First-principles data

- B2 O3 S3 Sr1 Zr1 (P1): HSE elastic Debye temperature 384.5 K
- Ag1 Al6 Ba2 Cu1 (R-3m): r²SCAN+rVV10+SOC formation energy -0.16 eV/atom